First-principles data

We ran HSE06 ΔSCF on a Si atom (bonded to 3 O at 1.63 to 1.66 Å and 1 Si at 2.39 Å; 1.8 Å from the defect's centre; 0.1 Å into the amorphous SiO2 from the interface) at a Si vacancy (charge +1; spin moment 1 μB; 0.6 Å into the Si from the interface) in a stack of SiO₂ film on the Si(001) substrate in model 3 (remark: atoms' shifts narrowly missed their lab check; one small model of the interface; the mean of any spin-split line; includes a wider rearrangement of the stack; atoms move off their sites; not converged with the cell's size; the frozen core made Si's shifts 12% too large in test molecules) and found that its Si 2p core-level shift relative to the same atom in the defect-free structure is 3.48 eV.